single Mo adatom on 1.5% biaxially tensile-strained Cu(110) by transition-state theory on RPBE with r2SCAN+rVV10's prefactor (remark: not checked against measurements; the adatom is metastable, as it's lower once it enters or rearranges the surface) -> adatom hop rate per path along the second-easiest diffusion direction at 25 °C 5.2e-09 s⁻¹, adatom hop rate per path along the second-easiest diffusion direction at 100 °C 7.7e-05 s⁻¹, adatom hop rate per path along the second-easiest diffusion direction at 250 °C 4.5 s⁻¹, adatom hop rate per path along the second-easiest diffusion direction at 400 °C 1900 s⁻¹
bare TiN(100), reaction [C5H7O2]* + Zr(NMe2)4 → NMe2* + [C5H7O2]Zr(NMe2)3* (Zr(NMe2)4 = tetrakis(dimethylamido)zirconium) at a full inhibitor layer of acetylacetone (enol) (bound by Hacac → C5H7O2* + ½ H2; 3.4 per nm²), 1.78 nm² cell, gas at 10 Pa by transition-state theory on r2SCAN+rVV10 (remark: not checked against measurements; from a constrained structure, not a true saddle; its electronic state is in doubt; with estimated vibrations) -> Arrhenius activation energy at 250 °C, relative to the adsorbed state 3.78 eV, log10 of the frequency factor for reaction of the adsorbed molecule in s⁻¹ at 250 °C 7.4, log10 of the surface reaction rate constant relative to the adsorbed state, k in s⁻¹, T = 250 °C -29.0
low-density amorphous InGaZnO4 (5.24 g/cm³), O atom (bonded to 2 In and 1 Zn; 3.51 Å from the defect) at an O vacancy holding one H (charge +1; as H on metal; the missing O was bonded to 1 In, 1 Ga and 1 Zn; nearest metals Ga at 1.5 Å, Zn at 2.4 Å, In at 3.3 Å, Zn at 3.4 Å and Zn at 3.4 Å) by LAK on r2SCAN geometries (remark: such values missed their lab check; a learned potential made the glass) -> C_Q(¹⁷O) 3.37 MHz
CaRu2Ge2 (I4/mmm), r²SCAN geometry by r2SCAN+SOC + Boltzmann transport with a constant mean free path (remark: the same calculation in r2SCAN missed its lab check; so anisotropic that a polycrystal's value can lie far from the mean) -> apparent Hall density at T = 295 K based on the magnitude of the average RH 0.787 ×10²² cm⁻³, Hall-effect mobility at 295 K per nm of carrier mean free path 3.33 cm² V⁻¹ s⁻¹
amorphous In-Ga oxide (In:Ga = 3:1), In atom (with a share of the trapped electrons; neighbours O at 2.12, 2.13, 2.14 and 2.34 Å; nearest metal In at 3.00 Å; 1.79 Å from the defect) at an O vacancy (charge 0; the missing O was bonded to 3 In; nearest metals In at 1.8 Å, In at 2.2 Å, In at 2.3 Å, In at 2.8 Å and Ga at 3.8 Å) by DFT-r2SCAN (remark: a learned potential made the glass) -> Δns in the atomic sphere relative to the same atom without the defect 0.10
wurtzite GaN alloyed with Li and Si at 2.08% and 4.17% of the cation sites, respectively, stress-free, Ga45Si2LiN48 SQS supercell, one configuration by DFT (LDA) (remark: not checked against measurements) -> kt² 1.8 %
otherwise clean Si(001)-2×1, reaction GeH3* → GeH2* + H* (decomposition of an adsorbed fragment; the group's H moves to a surface Si atom that is bonded to its site, and its Ge atom bonds to a surface Si atom that is bonded to its site) at neighbouring atoms of two dimers in one row (Si-GeH3 and Si-H), 2.36 nm² cell by HSE06-D3(BJ)//r2SCAN+rVV10 (remark: r2SCAN+rVV10 missed its lab check on barriers; a state with two lone dangling bonds may have a lower, spin-polarized form; the path was followed in a higher electronic state) -> reaction barrier 0.47 eV, reverse reaction barrier 0.78 eV
gas-phase metathesis of SiCl(CH3)3 with SiH3N(CH3)2 yielding Si(CH3)3(N(CH3)2) and SiH3Cl by PW6B95-D3(BJ)//ωB97X-D3(BJ) (remark: not checked against measurements) -> activation enthalpy ΔH‡ at 298 K for the singlet pathway from isolated reactants 106.8 kJ/mol
I in place of one Ru atom in the top plane of the Ru(10-10) surface, I relaxes off the site by rev-vdW-DF2 (remark: metastable, as the impurity lies lower away from the site) -> vertical position of I above the clean surface's outermost atoms 1.20 Å, shift of I from its lattice site 1.34 Å, shortest I–Ru distance 2.74 Å, Bader charge on I -0.15 e, Δr_max (host atoms) 0.08 Å
loss of a C atom from CCHCHCC* to the Al/Co-terminated CoAl(110) surface, leaving CHCHCC* + C* by RPBE//rev-vdW-DF2 (remark: not checked against measurements) -> ΔE of reaction with adsorbates at infinite separation 0.86 eV
bare (-111) surface of monoclinic HfO2, surface O atom (bonded to 2 Hf, and to Mo of the adsorbate; 0.2 Å above the adsorbate-free surface's top heavy atom) beside reacted MoF6 (split into F5Mo (on Hf and O) and F (on Hf)), adsorbate coverage of 0.76 per nm² by HSE06 ΔSCF on r2SCAN+rVV10 geometries (remark: its lab check passed, but had no case like this; other products may be lower; less sure, as electrons probably drifted into a level that the hole pulls down) -> EB(O 1s) (adsorbate-free surface E_vac = 0, calibrated to one experimental line) 537.24 eV, O 1s core-level shift with respect to the substrate line 1.75 eV
polar orthorhombic (Pca21) ZrO2 with Be on 3.12% of the cation sites and compensating vacancies on 1.56% of the O sites, (111) film at +2% biaxial strain, one quasi-random Zr31BeO63 cell, single domain, axis 1 the long one and 3 along the polarization as counted from fluorite by DFT-PBEsol (remark: not checked against measurements) -> d33,f (clamped film, out-of-plane) 1.70 pm/V
the gas-phase reaction InH3(C2H4) → InH3 + C2H4 by PBE0-D3(BJ) (remark: this method missed its lab check) -> BDE at 298 K 34.8 kJ/mol, ΔrS(298 K, 1 bar) 110 J/(mol K)
SiHOCH3/HfSi(210) (Si termination, lattice parameters b < c < a) by rev-vdW-DF2 -> net atoms-in-molecules (AIM) charge of the adsorbate -0.45 e, adsorption-induced work function change at a coverage of one adsorbate per 1.07 nm² -0.40 eV, largest harmonic frequency of the adsorbed species 3029 cm-1
Si0.5Ge0.5(100)-(2×1), with one H on each dimer atom, reaction SiH4 → SiH3* + H* (opening one of the surface's Si-Ge bonds), 1.22 nm² cell by r2SCAN+rVV10 (remark: this method missed its lab check on barriers; one random arrangement of the alloy) -> transition-state energy relative to the adsorbed state 2.10 eV, apparent activation energy relative to the separated reactants 1.90 eV
amorphous SiO2 surface bearing 4.1 OH groups per nm², reaction O-[C4H12NSi]* + HfCp(NMe2)3 → O-Hf(C5H5)(NMe2)2* + [C4H12NSi]NMe2 (HfCp(NMe2)3 = (cyclopentadienyl)tris(dimethylamido)hafnium) at a full inhibitor layer of bis(dimethylamino)dimethylsilane (bound by SiMe2(NMe2)2 + H* → SiC4H12N* + C2H7N; 2.1 per nm²), less one molecule per cell,, cell footprint 1.45 nm², gas pressure set to 10 Pa by transition-state theory on optB88-vdW//r2SCAN+rVV10 (remark: not checked against measurements; one patch of a glass that a learned potential made; the reference layer relaxed to a lower form; the slab has a lower form; with estimated vibrations) -> log10 of the net rate per site in s⁻¹ at 150 °C, ignoring competing reactions -16.0, log10 of the net rate per site in s⁻¹ at 250 °C, ignoring competing reactions -13.5, log10 of the net rate per site in s⁻¹ at 350 °C, ignoring competing reactions -11.8